First-principles data

A neutral Li interstitial in La2GeS5 in Pbam (32-atom cell, from the pure elements) was studied in PBEsol (remark: doubtful: a reported test of magnetic order or of stability may not show what is said of it), where its E_form equals -1.4 eV. Within HSE06, a free-standing 2D crystal of IrSF (remark: doubtful) is found to have a CBM depth below vacuum of 3.6 eV. Ge on the Si site (Ge_Si) in CaLaGaSi in Amm2 (1 in 7) was studied in r²SCAN, where its DOS within ~0.4 eV of EF equals 0.454 states/eV per atom. TiIrZnGa (110) in F-43m (8.6 Å film) was studied in r²SCAN+SOC, where its workfunction equals 4.5 eV. InAl2Ga2Sb5 in Imm2 was studied in PBEsol, where its CBM effective mass equals 0.03 m₀. P on the O site (P_O) in MgHOF in Pnma (1 in 8) was studied in PBEsol, where its total spin moment ms of the cell equals 1 μ_B. Within r²SCAN, MgY2Ga2 (100) in P4/mbm (7.3 Å film) (remark: doubtful) is found to have a DOS within ~0.2 eV of EF of 0.913 states/eV per atom. Within rVV10, a free-standing 2D crystal of B2S2O9 in C2 (2 layers) is found to have a cleavage energy of 0.3 J/m2. A neutral As antisite on the N site (As_N) (site 2 of 3) in Ga2NAs in Pm (24-atom cell, from the pure elements) was studied in r²SCAN, where its E_form equals -0.6 eV. Within r²SCAN, a sheet of ZrVTe4 is found to have a DOS within ~0.4 eV of EF of 0.459 states/eV per atom, a spin polarization around the Fermi energy of 58.86 % and a largest on-site spin moment of 1.828 μ_B. Within EV93, Mg2CdZnS4 in Cm is found to have a calculated lowest direct bandgap of 2.870 eV. Within PBEsol, LaAuZn2Ge in I4mm is found to have a DOS within ~0.4 eV of EF of 0.389 states/eV per atom. Na on the Nb site (Na_Nb) in cubic Laves phase NbCr2 (1 in 8) was studied in r²SCAN, where its substitution energy E_sub equals 3.7 eV. A neutral Ag antisite on the Cu site (Ag_Cu) (site 2 of 2) in AgCu2BiF8 in I-4 (24-atom cell, from the pure elements) was studied in r²SCAN, where its E_form equals 1.5 eV. Ga on the Al site (Ga_Al) (next to 6 Al, 3 Cu and 3 W) in WMoCu2Al8 in P312 (1 in 24) was studied in vdW-DF3-opt1 (remark: doubtful: it includes the strain energy of another functional's geometry), where its substitution energy E_sub equals 0.2 eV. A neutral Pt antisite on the Y site (Pt_Y) (6-fold site) in Y2Pt5Cu5 in Pmmm (24-atom cell) was studied in HSE06, where its DOS within ~0.4 eV of EF equals 0.321 states/eV per atom. The (100) surface of Ir2Si in Pnma (10.5 Å film) was studied in HSEsol, where its workfunction equals 5.0 eV. A neutral Pt-site vacancy (V_Pt) in ordered PtGe0.5Sn0.5 in Pmmn (32-atom cell, from the pure elements) was studied in r²SCAN, where its E_form equals 1.3 eV. Within MACE-MPA-0 (machine-learned potential), As on the Si site (As_Si) (10-fold site) in molybdenum disilicide in Pnma (1 in 16) is found to have a substitution energy E_sub of 0.8 eV. A neutral Ga-on-Sc antisite in Y2ScGa6 in P-31m (54-atom cell, from the pure elements) was studied in PBEsol (remark: doubtful), where its E_form equals 2.7 eV. Within r²SCAN, Ti on the Mo site (Ti_Mo) in tetragonal strontium molybdate (1 in 4) is found to have a total spin moment ms of the cell of 2 μ_B. hexagonal perovskite rubidium cobalt trichloride (11-20) in P63/mmc (6.9 Å film) was studied in r²SCAN+rVV10, where its largest on-site spin moment equals 2.628 μ_B. Within HISS, SrZn2F6 (010) in C2/m (4.0 Å film) is found to have an E_vac − E_VBM of 10.1 eV. Within PET-OMat-S (machine-learned potential), a neutral Se antisite on the Te site (Se_Te) in SrAl2Se2Te2 in Cccm (28-atom cell, from the pure elements) is found to have an E_form of -0.7 eV. A neutral Ge-site vacancy (V_Ge) in Sn2GeSiO8 in P2/m (48-atom cell) was studied in PBEsol (remark: doubtful: the moment doesn't fit the electron count, so bands are partly filled on this k-mesh), where its calculated width of the largest electronic gap close to EF equals 1.781 eV and its calculated HOMO-LUMO energy gap ΔEHL equals 0.000 eV. Within MACE-MPA-0 (machine-learned potential), CoAsP in P21/c is found to have an E_f of -0.4 eV/atom. Within AM05, Na6CrFeSi2C2O14 in Pm (remark: not the ground state) is found to have a largest on-site spin moment of 3.629 μ_B. The (010) surface of CaP4 in P21/c (5.2 Å film) was studied in HSE06, where its calculated lowest direct bandgap equals 1.126 eV. The (11-20) surface of PdNiIn3 in P-3m1 (6.7 Å film) was studied in LDA, where its workfunction equals 4.4 eV. Within optB88-vdW, Y on the Zr site (Y_Zr) in ZrVB4 in P6/mmm (1 in 4) is found to have a DOS within ~0.4 eV of EF of 0.300 states/eV per atom. Within r²SCAN+D3(BJ)-ATM, Ir on the Nb site (Ir_Nb) in orthorhombic potassium niobium oxide (1 in 6) is found to have a total spin moment ms of the cell of 2 μ_B and a largest on-site spin moment of 0.830 μ_B. Within rev-vdW-DF2, AgSn2InTe4 in P2/m is found to have a DOS within ~0.4 eV of EF of 0.379 states/eV per atom.